First-principles data

According to WC, the Nb-Ag compound Nb3Ag (Fm-3m) has a volume of 17.4 Å3/atom.

According to rVV10, a neutral F monovacancy (site 3 of 3) in chromium fluoride (CrF5) (C2/c) (36-atom supercell) has a total spin magnetic moment of the cell of 7 μB and a maximum spin magnetic moment on a single atom of 1.388 μB.

At the HSE06 hybrid DFT level, the (11-20) face of Cd3Zn2SSe4 (R3m) (thickness t = 6.2 Å) shows a surface energy σ of 0.35 J m⁻².

According to r2SCAN meta-GGA, chromium titanium hafnium nitride (Cr2TiHf2N5) (Imm2) has a cell parameter a of 3.086 Å, a lattice constant b of 4.383 Å, a cell length c of 15.12 Å, a mass density of 9.400 g/cm3, a ⟨d_NN⟩ of 2.126 Å and an average distance d_avg from Cr to the 6 nearest atoms of 2.138 Å.

According to HSE06 hybrid DFT, the (11-20) surface of InSn (P-6m2) (4.9 Å film) (remark: doubtful: it includes the strain energy of another functional's geometry) has a surface energy σ of 0.37 J m⁻².

According to r2SCAN meta-GGA, the (010) face of Ga4AlAsSb4 (Cm) (thickness t = 6.4 Å) has an ionization energy of 4.96 eV.

At the AM05 level, zirconium chromium molybdenum phosphide (ZrCr3Mo3P4) (P-6m2) shows a DOS near E_F (about ±0.4 eV) of 0.957 states/eV per atom and a maximum spin magnetic moment on a single atom of 0.000 μB.

At the DFT (PBEsol) level, the (11-20) surface of RuCo3 (P-6m2) (6.4 Å film) shows a ⟨d_NN⟩ of 2.386 Å, a slab thickness between the outermost nuclei of 5.099 Å and a minimum nearest-neighbour distance of 2.335 Å.